Bi2SeSI2 (Pmc2_1, #26)
functional: LDA
heat of formation: -0.58 eV atom⁻¹

titanium indium oxide (Ti3InO6) (R3, #146)
functional: LDA
remark: doubtful: it includes the strain energy of another functional's geometry
heat of formation: -2.92 eV atom⁻¹

barium titanium niobium oxide (Ba2TiNbO6) (P4/mmm, #123)
functional: r2SCAN
remark: doubtful: it includes the strain energy of another functional's geometry
heat of formation: -3.23 eV atom⁻¹

molybdenum manganese cobalt phosphide (MoMnCo2P2) (Pmn2_1, #31)
functional: PBE
remark: doubtful: it includes the strain energy of another functional's geometry
heat of formation: -0.61 eV atom⁻¹